Simulation summary

DFT-r2SCAN predicts that Ca2Pb (Pnma) has a direction-averaged CLTE at 300 K (full QHA with r2SCAN) of 17.7 ppm/K and a r²SCAN percentage of the remaining modes' thermal expansion offset at 300 K by modes that stiffen with increasing volume of 5 %.

DFT-r2SCAN predicts that cubic nickel diphosphide (Pa$\bar{3}$) has a direction-averaged CLTE at 300 K (full QHA with r2SCAN) of 7.5 ppm/K and a degree of cancellation of the positive thermal expansivity contribution by negative-γ phonon modes at T = 300 K (r2SCAN meta-GGA) of 0.0 %.

DFT-r2SCAN predicts that SmNbO$_4$ (samarium niobate) (C2/c) has a direction-averaged CLTE at 300 K (full QHA with r2SCAN) of 13.3 ppm/K and a degree of cancellation of the positive thermal expansivity contribution by negative-γ phonon modes at T = 300 K (r2SCAN meta-GGA) of 0.0 %.

DFT-r2SCAN gives AuCu3-type ThSn$_3$ (Pm$\bar{3}$m) a direction-averaged CLTE at 300 K (full QHA with r2SCAN) of 19.7 ppm/K, a degree of cancellation of the positive thermal expansivity contribution by negative-γ phonon modes at T = 300 K (r2SCAN meta-GGA) of 0.0 % and a r2SCAN thermal pressure coefficient in the high-temperature limit of 3.71 MPa/K.